Computed values

| Crystal | Space group | System | Functional | Lowest zone-centre optic mode frequency (negative when imaginary) [1/cm] |
|---|---|---|---|---|
| Tl3In2Cl2Br3 | Cm | -1.2% isotropic strain within the (001) plane | GGA-PBEsol | 26.43 |
| ordered Mg0.5Zn0.5S | I-42d | - | GGA-PBEsol | 97.03 |